{"formula": "YB₂C₂", "sg": "I4/mcm", "case": "point defect Sr_Y, sublattice concentration 1/8", "xc": "optB88-vdW", "remark": "doubtful: it includes the strain energy of another functional's geometry", "substitutional energy [eV]": 0.77}
{"formula": "Y₂C₃N₆", "sg": "C2/m", "case": "point defect Ag_Y, sublattice concentration 1/6", "xc": "DFT-HSE06", "remark": "doubtful: it includes the strain energy of another functional's geometry", "substitutional energy [eV]": 10.26}
{"formula": "MoFe2Pt3", "sg": "P4/mmm", "xc": "DFT-HSE06", "calculated band gap Eg [eV]": 0.00}
{"formula": "InGa₃P₃Sb(112̄0)", "sg": "P3m1", "case": "4.0 Å thick film", "xc": "DFT-HSE06", "ionization energy [eV]": 5.89}
{"formula": "Sr3CaO12", "sg": "C2", "xc": "MACE-MPA-0 (machine-learned potential)", "K0 [GPa]": 64}
{"formula": "Au₆Ag₅Sn(010)", "sg": "C2/m", "case": "8.7 Å thick film", "xc": "vdW-DF-C09", "electronic density of states near the Fermi level (within about 0.2 eV) [states/eV per atom]": 0.304}
{"formula": "Pb4SnSe2Te3", "sg": "Imm2", "xc": "DFT (LDA)", "remark": "doubtful: the gap is so narrow that the bands may be inverted", "electron effective mass m* [m_0]": 0.11}
{"formula": "Cu₈Sb", "case": "(110)-cut slab, about 11 Å thick, with manganese in place of the outermost copper", "xc": "DFT (LDA)", "electronic density of states near the Fermi level (within about 0.2 eV) [states/eV per atom]": 0.709, "spin polarization near the Fermi level [%]": -26.84, "largest atomic spin magnetic moment [Bohr magnetons]": 3.575}